First-principles data

Task: estimate the PBE0@PBE result for W2MoS6 (No. 156) ((0001) biaxial strain, ε = -1.5%).
Answer: computed smallest direct gap 3.083 eV